DFT results

Formula, Symmetry, Theory, net magnetic moment μ [μ_B/atom]
Nb2Co3Zn2, #166, r2SCAN+rVV10, 0.16